1. ZnInGaO₄ (IGZO) (R3m, No. 160), indium-site calcium, chemical potentials referenced to the elemental phases: HSE06 (remark: not checked against measurements) ΔE_f(q = +1) with the Fermi energy at the VBM -0.82 eV, ΔE_f(q = -1) with the Fermi energy at the VBM 0.17 eV
2. InAl₃As₄ (indium aluminum arsenide) (P-43m, No. 215), arsenic-site carbon, alloy with ordered site occupancies, growth conditions best suited to forming the defect, μ_C − μ_C(elemental) = 0 eV, μ_As − μ_As(elemental) = -0.78 eV: r²SCAN with HSE06 band edges + a hydrogenic model with r²SCAN's band mass (remark: not checked against measurements) ΔE_f(q = 0) with the Fermi energy at the VBM 2.34 eV
3. Ga3AlP4 (P-43m), C on P's site, an ordered alloy, in the growth that favours it most, with chemical potentials relative to the elements of 0 eV for C and -1.05 eV for P: r²SCAN with HSE06 band edges (remark: not checked against measurements) ΔE_f(q = -1) with the Fermi energy at the VBM 2.34 eV, defect formation energy E^f for a mid-gap Fermi level 1.20 eV
4. zinc-blende carborundum, carbon-site erbium, at chemical potentials of 0 eV (Er) and 0 eV (C) with respect to the elemental reference phases: r²SCAN with HSE06 band edges (remark: not converged with the cell's size; the defect may not keep this charge in a larger cell; the guest's 4f shell is frozen; not checked against measurements) ΔE_f(q = -1) with the Fermi energy at the VBM 13.04 eV
5. orthorhombic lead zirconium oxide, zirconium-site cadmium, growth conditions chosen to minimise the dopant's formation energy, chemical potentials of -1.42 eV (Cd) and -9.04 eV (Zr) referenced to the elements: r²SCAN with HSE06 band edges (remark: not checked against measurements) ΔE_f(q = -2) with the Fermi energy at the VBM 3.55 eV, defect formation energy E^f for a mid-gap Fermi level -0.31 eV
6. Ge₄SeS₃ (P-1, No. 2), germanium-site lanthanum, ordered alloy, 2i site, 3 S neighbors at 2.44 Å on average, most favorable growth conditions for the defect, Δμ_La = -5.67 eV, Δμ_Ge = 0 eV relative to the elements: r²SCAN+rVV10 with HSE06 band edges (remark: not converged with the cell's size; not checked against measurements) ΔE_f(q = +1) with the Fermi energy at the VBM 0.40 eV, defect formation energy E^f for a mid-gap Fermi level 1.21 eV
7. BiSbTe3 (P2/m), Ga on Sb's site, an ordered alloy, in the growth that favours it most, with chemical potentials relative to the elements of -0.88 eV for Ga and -0.26 eV for Sb: r²SCAN+rVV10 with HSE06 band edges (remark: an unsure finite-size correction; a lower state may be missing; not checked against measurements) ΔE_f(q = -1) with the Fermi energy at the VBM 1.03 eV, ΔE_f(q = -2) with the Fermi energy at the VBM 1.41 eV
8. rhombohedral bismuth triselenide, bismuth-site scandium, growth conditions chosen to minimise the dopant's formation energy, chemical potentials of -3.85 eV (Sc) and 0 eV (Bi) referenced to the elements: r²SCAN+rVV10 with HSE06 band edges (remark: not checked against measurements) ΔE_f(q = +2) with the Fermi energy at the VBM 0.78 eV, ΔE_f(q = 0) with the Fermi energy at the VBM 0.24 eV, defect formation energy E^f for a mid-gap Fermi level 0.24 eV